When an N atom (in C11H24HfN3, which has no bond to the surface; bonded to H, 2 C and Hf; donating 2 H bonds to O) of reacted HfCp(NMe2)3 (turned into C11H24HfN3 (with H from the slab, with no bond to the surface)) on TiN(111) slab capped by a complete O plane in place of the next N plane, with one O–H bond per three capping O atoms (surface coverage 0.62 nm⁻²) is calculated with r²SCAN ΔSCF on r²SCAN+rVV10 geometries (remark: not checked against measurements; an idealized termination; other products may be lower; the hole is probably overscreened in this small cell; a charge-transfer final state, so the main line may lie higher), the core-level N 1s binding-energy shift (relative to N bonded to 2 C and Hf in gaseous HfCp(NMe2)3, a mean over 3 such atoms, after adding the adsorbate-free surface's work function) is 2.14 eV and the final-state (screening) part of the N 1s shift (relative to N bonded to 2 C and Hf in gaseous HfCp(NMe2)3, a mean over 3 such atoms, after adding the adsorbate-free surface's work function) is -0.99 eV.

When OH⁻ attack on a Si(OH)F2-OSiH3 cluster representing SiO2 with Si–O bond rupture in aqueous medium (with 2 extra explicit water molecules and 1 M etchant, via an associative route) is calculated with ωB97M-V/SMD//B3LYP-D4 (remark: this method missed its lab check), the ΔG‡ at 25 °C (maximum rise in G from the reactants or any prior minimum) is 54.3 kJ mol⁻¹ and the log10 of the Eyring rate constant per bond (s⁻¹) at 25 °C and 1 M etchant is 3.3.

When the band of the twist of NH2 bonded to two Si (mixed with the Mo-N stretch of N bonded to Mo and Si; one mode per cell) at the reacting site before the step N-MoF5* + NH3 → N-MoF4(NH2)* + HF (earlier: MoF6 binds at N-H and loses F as HF; one surface proton had also moved) on β-Si3N4(0001) with 6.0 NH2 and 6.0 NH per nm² (1.5 nm² cell) is calculated with DFT (PBEsol) (remark: not checked against measurements; rough, from few k-points), the total in-plane IR intensity per cell (both components added) is 160 km/mol.

We ran rev-vdW-DF2 with HSE06 band edges on K incorporated on the Zr sublattice in ordered Hf0.5Zr0.5O2 (space group #4) (ordered structure, atoms exchanged with the bulk elements) (remark: not checked against measurements) and found that its formation energy (EF = Eg/2) is 7.61 eV and its equilibrium charge state for a mid-gap Fermi level is -3 e.

We ran r²SCAN on HSE06 geometries on Fe incorporated on the Si sublattice in zincblende Si0.5Ge0.5 (an ordered alloy, charge 0, spin 2, about C3v symmetry, nucleus: Si with 4 Ge at 2.40 to 2.42 Å, 3.88 Å from the atom with the most spin, mean of 3 alike) (remark: a mean over unlike nuclei or directions) and found that its ∫(ρ↑ − ρ↓) dV over the atom's Voronoi cell is 0.008 electrons.

We ran HSE06 hybrid DFT on W incorporated on the Ti sublattice in rutile (TiO2) (charge 0, spin 1, about Cs symmetry, nucleus: W with 6 O at 1.87 to 1.99 Å, part of the defect, 3.61 Å from the atom with the most spin) (remark: transition-metal guests' couplings missed their lab check; the orbital term is left out, and may be large; the isotropic part lacks core polarization; in a test radical the isotropic part was over 25% off the all-electron value) and found that its anisotropic ¹⁸³W hyperfine coupling constant b (A∥ = a + 2b) is -14.8 MHz.

We ran vdW-DF2 on CF2 on the Co(0001) surface covered by one monolayer of H occupying fcc threefold hollows (coverage 1.19 per nm², reacted: CHF2 (with H from the surface, on Co)) (remark: not checked against measurements; other products may be lower) and found that its energy change on reactive adsorption of the gas-phase molecule (negative if exothermic) is -1.55 eV.

We ran r²SCAN with half a core hole on an O atom (of a hydroxyl; neighbours Ga at 1.88 Å (which has 4 O), In at 2.15 Å (6 O); H at 0.988 Å; 0.99 Å from the defect) at interstitial H (charge +1; as a hydroxyl; nearest metals Ga at 2.4 Å, In at 2.5 Å, Ga at 2.5 Å, Ga at 2.8 Å and Ga at 3.0 Å) in amorphous In-Ga-Zn-O (In:Ga:Zn = 2:3:1) (broadened by 1 eV, energy scale aligned to the experimental peak of ZnO) (remark: not checked against measurements; a learned potential made the glass; includes a lasting rearrangement of the glass) and found that its absolute height of the 1st of 2 peaks in the oxygen K-edge absorption spectrum is 0.68 Mb and its cross section at the 2nd of 2 maxima in the O K-edge NEXAFS is 1.41 Mb.